MgZnO2 (Pmc21) with Ce on 12.5% of the Mg sites (2.6×10²¹ cm⁻³), ordered alloy, periodic array of neutral dopants, at the undoped r2SCAN lattice, no spin-orbit coupling
functional: DFT (r2SCAN)
remark: not checked against measurements
mean energy of the lowest majority-spin Ce f level in the conduction band (above the valence band edge): 3.83 eV
bottom of the lowest majority-spin Ce f level in the conduction band (above the valence band edge): 3.66 eV
top of the lowest majority-spin Ce f level in the conduction band (above the valence band edge): 4.46 eV
filling of the lowest majority-spin Ce f level in the conduction band: 79 %
share on Ce of the lowest majority-spin Ce f level in the conduction band: 87 %

Zn2SnO4 (P4122) with Ce on 12.5% of the Zn sites (3.1×10²¹ cm⁻³), periodic array of neutral dopants, site beside 4 O, at the undoped r2SCAN lattice, no spin-orbit coupling
functional: DFT (r2SCAN)
remark: not checked against measurements
mean energy of the lowest majority-spin Ce f level in the conduction band (above the valence band edge): 3.47 eV
bottom of the lowest majority-spin Ce f level in the conduction band (above the valence band edge): 3.45 eV
top of the lowest majority-spin Ce f level in the conduction band (above the valence band edge): 3.49 eV
filling of the lowest majority-spin Ce f level in the conduction band: 100 %
share on Ce of the lowest majority-spin Ce f level in the conduction band: 98 %